Computed values

According to GGA-PBEsol, a (110)-cut slab of TiAu₂Al (thickness: approx. 9 Å) has a lattice parameter a of 4.312 Å, a unit-cell edge length b of 6.954 Å, an average nearest-neighbor distance of 2.698 Å and a height difference Δz between the highest and lowest atoms of 6.755 Å. According to GGA-PBEsol, Sn on the Al site (Sn_Al) in MoPd₆Al in P4/mmm, tetragonal (1-in-4 replacement) has a lattice parameter a of 3.869 Å, a c lattice constant of 7.808 Å, an average distance from the dopant site to its 12 nearest neighbors of 2.797 Å and a volume change per atom of 1.291 %. According to r²SCAN, Pt2NiCu4 in C2/m has a lattice parameter a of 4.591 Å, a unit-cell edge length b of 2.660 Å, a c lattice constant of 14.67 Å, a volumetric mass density of 13.11 g/cm^3, an average nearest-neighbor distance of 2.529 Å and a mean Ni–neighbor distance (12 nearest neighbors) of 2.563 Å. According to r²SCAN, Sb on the Se site (Sb_Se) (next to 2 Cd and 2 Hg) in Cd₂HgSe₂Te in Cm, monoclinic (1-in-12 replacement) has a lattice parameter a of 14.76 Å, a unit-cell edge length b of 4.468 Å, a c lattice constant of 6.280 Å, an average distance from the dopant site to its 4 nearest neighbors of 2.732 Å and a volume change per atom of 0.856 %. At the r²SCAN level, Te on the S site (Te_S) (site 5 of 6) in Cd₃HgZn₂S₆ in P3m1, trigonal (1-in-18 replacement) shows a lattice parameter a of 4.063 Å, a c lattice constant of 20.07 Å, an average distance from the dopant site to its 4 nearest neighbors of 2.677 Å and a volume change per atom of 1.990 %. According to r²SCAN, RuNi5Al6 in Cmmm has a lattice parameter a of 4.083 Å, a unit-cell edge length b of 12.28 Å, a c lattice constant of 5.746 Å, a volumetric mass density of 6.415 g/cm^3, an average nearest-neighbor distance of 2.471 Å and a separation of the closest pair of atoms of 2.456 Å. At the r²SCAN level, Ga on the Si site (Ga_Si) (site 4 of 8) in ordered Hf₀.₃₇₅Ti₀.₆₂₅Si in Pm, monoclinic (1-in-16 replacement) shows a lattice parameter a of 6.683 Å, a unit-cell edge length b of 3.683 Å, a c lattice constant of 10.20 Å, an average distance from the dopant site to its 9 nearest neighbors of 2.650 Å and a volume change per atom of 0.609 %. At the r²SCAN level, Sc₂SbBi in P6₃/mmc, hexagonal shows a lattice parameter a of 4.210 Å and a c lattice constant of 13.82 Å.